DFT results

DFT (PBEsol) run on Bi2Ca2GePd4Si (Amm2) finished: formation energy = -0.6 eV atom⁻¹
TM run on antimony pentasulfide (Fdd2) (remark: doubtful: it relaxed to a cell whose proportions differ from the given one's by over 8%) finished: formation energy = -0.1 eV atom⁻¹
DFT-LDA run on Li2CuBiS4 (I-42m) (remark: doubtful: it includes the strain energy of another functional's geometry) finished: formation energy = -0.6 eV atom⁻¹
DFT-LDA run on HfZr2S2Se4 (P3m1) (remark: doubtful: it includes the strain energy of another functional's geometry) finished: formation energy = -1.5 eV atom⁻¹